Computed values

Task: estimate the DFT-LDA result for SiGe3O8 (space group No. 71).
Answer: energy of mixing from SiO2 and GeO2 in the P42/mnm structure 15.83 meV/atom

Q: What does SevenNet-0 (machine-learned potential) give for SiGeO4 (space group No. 109)?
A: The energy of mixing from SiO2 and GeO2 in the P42/mnm structure is 32.47 meV/atom.